First-principles data

Q: What does binary-encounter-Bethe (BEB) theory on G0W0 levels//ωB97X-D3(BJ) give for gaseous Sc(vinyl)Cl2 (name: dichloro(vinyl)scandium) (remark: not checked against measurements)?
A: The total electron-impact ionization cross section at 12 eV is 0.359 Å², the total electron-impact ionization cross section at 15 eV is 2.73 Å², the total electron-impact ionization cross section at 20 eV is 6.45 Å², the total electron-impact ionization cross section at 30 eV is 11.3 Å², the total electron-impact ionization cross section at 50 eV is 15.0 Å² and the total electron-impact ionization cross section at 70 eV is 15.6 Å².

Task: estimate the rev-vdW-DF2 result for gaseous Li2(hmds)2(C5H10O)2 (C5H10O has SMILES C1CCOCC1) (from the crystal with space group P21/c, 4 formula units per primitive cell).
Answer: dipole moment 0.01 D, mean Li-O bond length 1.931 Å, mean bridged Li-Li distance 2.409 Å and mean Li-N bond length 2.014 Å